DFT results

Q: What does PBEsol+SOC give for CoPt3Ni2 (Cmmm, no. 65)?
A: The density of states within about 0.4 eV of the Fermi level is 1.373 states/eV per atom, the largest spin moment on one atom is 1.847 μB and the largest orbital moment on one atom, in size is 0.087 μB.

Q: What does r2SCAN give for Pd3Au4 (Immm, no. 71)?
A: The density of states within about 0.4 eV of the Fermi level is 0.613 states/eV per atom.

Q: What does PBEsol give for Ir_Rh in SrRhPF (P4/nmm, no. 129) (1 in 8)?
A: The density of states within about 0.4 eV of the Fermi level is 0.462 states/eV per atom.

Task: estimate the SOGGA result for Ni6CuAgSnPb11 (Pm, no. 6).
Answer: density of states within about 0.4 eV of the Fermi level 0.522 states/eV per atom

Q: What does r2SCAN give for V_Ir^{0} in IrRhCo2 (I-4m2, no. 119) (36-atom cell)?
A: The density of states within about 0.4 eV of the Fermi level is 1.085 states/eV per atom, the spin polarisation near the Fermi level is -23.86 %, the net spin moment of the cell is 45.67 μB and the largest spin moment on one atom is 2.127 μB.

Task: estimate the TM result for Ag_Co in TiCoSi (P-62m, no. 189) (1 in 9).
Answer: density of states within about 0.4 eV of the Fermi level 0.699 states/eV per atom

Task: estimate the WC result for Zr3HfTi2Pd6 (Cmmm, no. 65).
Answer: density of states within about 0.4 eV of the Fermi level 1.036 states/eV per atom

Q: What does optPBE-vdW give for Si_Ge in Cu2Sb-type MnAlGe (P4/nmm, no. 129) (1 in 8)?
A: The density of states within about 0.4 eV of the Fermi level is 0.532 states/eV per atom, the spin polarisation near the Fermi level is -40.74 %, the net spin moment of the cell is 13.98 μB and the largest spin moment on one atom is 1.827 μB.